Computed values

Calculations on tetragonal CsRbSe (No. 129) with sX-LDA yield an electron effective mass of 0.27 m_e.